DFT results

[r2SCAN+SOC] triclinic AgAuAl2 (space group P-1): mean density of states in a window of roughly ±0.4 eV centred on EF = 0.203 states/eV per atom
[r²SCAN] tetragonal Mg2Y3 (space group P4/mmm), neutral magnesium-site vacancy (V_Mg) (site 1 of 2), supercell size: 40 atoms: mean density of states in a window of roughly ±0.4 eV centred on EF = 1.179 states/eV per atom
[r2SCAN+SOC] Zr5ScNbRh5 (space group P1), far pair: mean density of states in a window of roughly ±0.4 eV centred on EF = 0.669 states/eV per atom
[OFR2] W2Ru3Ir3 (space group Pm), Ag substituting for Ir (site 3 of 3), 1 in 12: mean density of states in a window of roughly ±0.4 eV centred on EF = 0.542 states/eV per atom